We ran LDA on LiH2N (P42/ncm) (remark: doubtful: it includes the strain energy of another functional's geometry) and found that its total-energy difference E − E_I-4 is 15.20 meV atom⁻¹.
When Cu2ZnPbS4 (I-42m) is calculated with WC (remark: doubtful: it includes the strain energy of another functional's geometry), the total-energy difference E − E_I-4 is 0.72 meV atom⁻¹.